Computed values

crystal & symmetry & functional & result \\
\hline
Ni$_{4}$In$_{3}$Ga$_{2}$ & C2/m & DFT-r2SCAN & resistivity–mean free path product along the worst axis 18.9 ×10⁻¹⁶ Ω m² \\
RhPd$_{12}$Ag$_{3}$ & P4/mmm & DFT-r2SCAN & electronic density of states at the Fermi level N(E$_{F}$) 0.98 per eV per atom \\
CrAu$_{8}$In$_{2}$ & Immm & DFT-r2SCAN & Cr-site μ$_{spin}$ magnitude (incl. SOC) 3.67 μB \\
Ba$_{2}$GaTe & Cmcm & r2SCAN+rVV10 & avg. Bader charge (Ba) 1.28 e; avg. Bader charge (Ga) -1.15 e; avg. Bader charge (Te) -1.42 e \\